DFT results

At the DFT (PBEsol) level, Cl incorporated on the Se sublattice (3-fold site) in LaCuSe2 in No. 14 (1 in 16) shows an energy of substitution of 0.3 eV.